DFT results

crystal; space group; case; theory; remark; result
bare W(110); -; "O atom (in C4O4W; bonded to C, and to 3 W of the surface) of the adsorbed product of the step W(CO)5* → W(CO)4* + CO* (earlier: W(CO)6 dissociates at its bond to CO), coverage 0.88 per nm²"; r²SCAN+rVV10; the product may have lower forms; "O–C bond length 1.40 angstrom; min. O-W bond length (to surface) 2.18 angstrom; O-W bond length to surface (max) 2.43 angstrom; vertical offset Δz from the highest non-H atom of the pre-adsorption surface 1.6 angstrom"
aqueous complexation of [Co(H2O)6]²⁺ by C10H8N2 yielding [Co(C10H8N2)(H2O)4]²⁺ + 2 H2O; -; ligand, in any protonation state: 2,2′-bipyridine; LC-ωPBE-D3(BJ)/SMD//B3LYP-D4 with no outer waters; "the same calculation in ωB97M-V/SMD missed its lab check; the method's mean absolute error on like measurements is 10.4 log units"; base-10 logarithm of the binding constant K at 25 °C 12.7
amorphous In-Ga-Zn-O (In:Ga:Zn = 3:2:1); -; "O atom (bonded to 1 In, 1 Ga and 1 Zn; 3.24 Å from the defect) at an O vacancy (charge +2; the missing O was bonded to 2 In, 1 Ga and 1 Zn; nearest metals In at 2.5 Å, Zn at 2.5 Å, In at 2.6 Å, Ga at 3.1 Å and Ga at 3.1 Å)"; r²SCAN; "such values missed their lab check; a learned potential made the glass"; "C_Q(¹⁷O) 3.02 MHz; quadrupolar asymmetry parameter ηQ 0.70"
Ir(111) surface with a (2×2) overlayer of O in fcc hollows at 0.25 ML coverage; -; band of the antisymmetric C-H stretch of CH2 bonded to C and Ir (one mode per cell) at the reacting site after the step Ru(EtCp)2 → C14H17Ru* + H* (Ru(EtCp)2 dissociates at a C-H bond of an ethyl's CH3), A_cell = 1.0 nm²; rev-vdW-DF2; "such values missed their lab check in r2SCAN+rVV10; the product may have lower forms"; harmonic wavenumber 2984 cm⁻¹
aqueous-phase scission of the scandium–nitrogen bond in ScF2(H2O)-NHSc(OH)2(H2O) (a molecular model for ScN) by HCl; -; with 3 extra waters treated explicitly, 1 mol L⁻¹ preassembled etchant, metal first coordinates the incoming group; B3LYP-D4/C-PCM; "this method missed its lab check; the metal has fewer neighbors than in many solids, so may react far more easily than its film; the metal may hold too few waters; ωB97M-V's barriers on metals are below measured ones; forms with a further bridge, which can be much lower, were left out"; ΔG(lower → upper point) at T = 25 °C using the barrier-determining pair from ωB97M-V 54.7 kJ/mol
hexagonal GaN; -; Fe on the Ga site complexed with interstitial Be (Fe_Ga–Be_i), charge +2, spin 5/2, about Cs symmetry, nucleus: Ga with 4 N at 1.93 to 1.95 Å, 3.2 Å from the atom with the most spin; PBEsol on HSE06 geometries; -; "⁶⁹Ga quadrupole coupling constant -5.35 MHz; site spin magnetisation (Voronoi-cell integration) 0.017 electrons"
GaSb; F-43m; S on Sb's site at the Ga core of the 30° Shockley partial, Burgers vector 1/6⟨112⟩, line along ⟨110⟩, glide plane (111), core structure: glide set, with its core atoms paired along the line, one defect per 17.3 Å of line; r²SCAN; "this method missed its lab check in Si; includes the potential of a charged line, which depends on the cell"; "binding energy to the dislocation (positive = attractive) at a Fermi level 0.09 eV above the VBM 0.47 eV; binding energy to the dislocation (positive = attractive) at a Fermi level 0.36 eV above the VBM 0.47 eV"
reaction Zr(C2H5)I3* + H* → ZrI3* + C2H6* on Al-terminated D023-ZrAl3(110); -; -; harmonic transition-state theory on r²SCAN+rVV10//rev-vdW-DF2; the same calculation in rev-vdW-DF2 missed its lab check on barriers; "log10 of the forward rate constant in site⁻¹ s⁻¹ at 200 °C and unit coverages 5.1; log10 of the forward rate constant in site⁻¹ s⁻¹ at 300 °C and unit coverages 6.6; log10 of the forward rate constant in site⁻¹ s⁻¹ at 400 °C and unit coverages 7.6; log10 of the site-normalized backward rate constant in s⁻¹ at unit coverages, 300 °C 6.0"
β-Si3N4 (0001) facet functionalized with NH2 at 6.0/nm² and NH at 6.0/nm²; -; "surface N atom (bonded to 2 H and Si, and to Ti of the adsorbate; donating an H bond to N; level with the adsorbate-free surface's top heavy atom) beside intact adsorbed Ti(OMe)4, adsorbed at an areal density of 0.67/nm²"; r²SCAN+rVV10; -; "N–H bond length 1.02 angstrom; N–Si bond length 1.77 angstrom; r(N_surf–Ti_ads) 2.27 angstrom; H-to-acceptor separation in the H bond donated to nitrogen 2.10 angstrom"
Si(OSiH3)(OH)2-OSiH3 cluster model of SiO2 at the first transition state of silicon–oxygen bond scission by HF2⁻ in water; -; "no further explicit waters, etchant at 1 mol/L, associative path; at this point: Si-F forms"; ωB97M-V/SMD//B3LYP-D4; -; "Si-O WBO (bond to leaving group) 0.62; IAO-derived charge of the silicon center 1.91 e; IAO charge q(O) of the leaving atom -1.03 e; WBI of the forming Si–F bond 0.23"
amorphous Ga-Zn-O with Ga:Zn = 5:1; -; "Ga atom (bonded to 5 O; 4.00 Å from the defect) at interstitial H (charge +1; as a hydroxyl; nearest metals Ga at 2.4 Å, Zn at 2.6 Å, Ga at 2.6 Å, Zn at 3.1 Å and Ga at 3.1 Å)"; LAK on r²SCAN geometries; "such values missed their lab check; a learned potential made the glass; includes a lasting rearrangement of the glass"; ⁷¹Ga quadrupolar coupling constant C_Q 13.9 MHz
amorphous In-Ga-O with In:Ga = 2:1; -; "O atom (bonded to 3 In and 1 Ga; 3.11 Å from the defect) at interstitial H (charge +1; as a hydroxyl; nearest metals In at 2.5 Å, In at 2.6 Å, In at 2.8 Å, Ga at 2.8 Å and In at 3.1 Å)"; HSE06 on r²SCAN geometries; "such values missed their lab check; a learned potential made the glass"; C_Q(¹⁷O) 4.45 MHz